DFT results

The (013) surface of Gd₂PdAl₃ (P2₁/m) was studied in r²SCAN, where its electron work function equals 3.79 eV.